Simulation summary

compound	case	functional	remark	bond length Br-Sn [Å]	height above the adsorbate-free surface's top heavy atom [Å]
amorphous SiO₂ with a surface OH density of 4.1 nm⁻²	Br atom (in Br2Sn; bonded to Sn; one of 2 alike) of the adsorbed product of the step O-H* + O-SnBr3* → (O)2SnBr2* + HBr (earlier: SnBr4 binds at O-H and loses Br as HBr), adsorbed at a surface density of 0.69 × 10¹⁴ per cm²	r2SCAN+rVV10	one small patch, and a learned potential made the glass; the surface is metastable, as it has a lower form; the product may have lower forms	2.43	2.5